Simulation summary

formula & symmetry & system & theory & remark & highest optical phonon frequency at Γ [cm⁻¹] \\
\hline
tetragonal Lu$_3$FeSb & P4/mmm & in the unit cell of La$_3$FeSb & r2SCAN & without LO-TO splitting & 156 \\
trigonal CaZn$_5$As$_4$ & P$\bar{3}$m1 & - & PBEsol & without LO-TO splitting & 213 \\
monoclinic SnPt$_2$S$_2$Se$_4$ & C2 & - & HSE06+D3(BJ) & without LO-TO splitting & 338 \\
monoclinic CaFe$_3$ZnAl & P2/m & - & PBEsol & without LO-TO splitting & 378 \\
monoclinic Sr$_2$MnPbTe$_4$ & P2/m & - & PBEsol & without LO-TO splitting & 144 \\
trigonal Mg$_3$Mn$_3$Se$_4$Te$_2$ & P3m1 & in the unit cell of Mg$_3$Zn$_3$Se$_4$Te$_2$ & PET-OMat-S (machine-learned potential) & without LO-TO splitting & 297 \\
Nb3VSn2 & Amm2 & on the lattice of HfNb3Sn2 & PET-OMat-S (machine-learned potential) & without LO-TO splitting & 198 \\
tetragonal NbRh & P4/mmm & ε$_{biax}$ = +1.6% in the (100) plane, all other strains zero & HSE06 & without LO-TO splitting & 204 \\